When Al on Zr's site next to interstitial H in HfZrO4 [Pc] (net spin 1 μB at charge +1 and 0 μB at charge 0) is calculated with HISS (remark: the same atoms are lower as another defect; the host also self-traps holes; such values missed their lab check), the optical ionization energy (vertical) for hole detrapping from charge +1 is 2.59 eV.
We ran r2SCAN on HSE06 geometries on a Sr_Zr center in baddeleyite (zirconium(IV) oxide) (charge -1, spin 1/2, about C1 symmetry, nucleus: O with 2 Zr at 2.04 to 2.11 Å, 1 O at 2.09 Å and 1 Sr at 2.38 Å, with the most spin) (remark: this charge is never the stable one; in a test radical the isotropic part was over 25% off the all-electron value) and found that its ¹⁷O A_iso is -82.3 MHz and its uniaxial hyperfine constant b of the oxygen-17 nucleus (A∥ = a + 2b) is -86.0 MHz.
We ran r2SCAN+rVV10 on a surface Ti atom (bonded to 5 O, and to Cl of the adsorbate; 0.8 Å below the adsorbate-free surface's top heavy atom) beside intact adsorbed SiMe3Cl on bare anatase TiO2(101) (coverage 0.86 per nm²) (remark: at best metastable, as a reacted form is lower) and found that its min. Ti-O bond distance is 1.81 angstrom, its Ti-O bond length (max) is 2.05 angstrom and its substrate–adsorbate bond distance d(Ti–Cl) is 2.78 angstrom.
We ran PBEsol on r2SCAN geometries on an extra Ir atom in organosilicate glass (SiCOH), CH₂ bridge fraction 25% (q = 0, mean over supercells) (remark: not checked against measurements; the glass is a bond-switching model; a saddle is unconfirmed; a lower path may be missing) and found that its Em (10 Å, from lowest-energy site) is 3.32 eV.
When a near-interface V_O–H defect in the o-Hf₀.₅Zr₀.₅O₂(100)/a-SiO₂ stack (d_int = 1.9 Å (in a-SiO₂, from interface #1)) is calculated with r²SCAN (remark: one site in one model; a metastable level in HSE06; the same calculation in HSE06 missed its lab check), the ε(0/-1) − E_VBM (orthorhombic Hf₀.₅Zr₀.₅O₂) is 1.81 eV.
We ran optB88-vdW//rev-vdW-DF2 on the reaction Cu(iPr-amd)* → Cu* + iPr-amd* on Al-terminated θ-CuAl2(001) precovered with 5.5 C2H5 per nm² (1.83 nm² cell, iPr-amd: N,N'-diisopropylacetamidinate) (remark: the same calculation in rev-vdW-DF2 missed its lab check on clean surfaces' barriers; the surface itself rearranges; the layer rearranges into a higher form than its reference, and a lower one may exist; an adsorbed state may be short-lived) and found that its forward activation barrier from the adsorbed reactant is 1.10 eV.
When an Oᵢ center in ferroelectric orthorhombic hafnium(IV) oxide (total magnetization (μB): 1 for q = +1, 0 for q = 0) is calculated with DD-r2SCAN (remark: one charge is never the lowest (negative U); such values missed their lab check), the vertical photoluminescence energy for electron capture at charge +1 is 4.33 eV, the vertical absorption energy for exciting an electron from the defect at charge 0 to the conduction band is 6.87 eV and the optical ionization energy (vertical) for hole detrapping from charge +1 is 2.55 eV.
We ran rev-vdW-DF2 on the reaction 5 Ti(CH3)Cl3(g) + 27/2 Si2Cl6(g) + 5/2 H2(g) → Ti5Si3(s) + 24 SiCl4(g) + 5 CH4(g) (remark: this method missed its lab check, putting depositions too far uphill) and found that its reaction energy (electronic) is -3.83 eV, its Gibbs reaction energy at 200 °C, all gases at 1 bar each is -6.70 eV, its Gibbs reaction energy at 300 °C, all gases at 1 bar each is -7.28 eV and its Gibbs reaction energy at 400 °C, all gases at 1 bar each is -7.83 eV.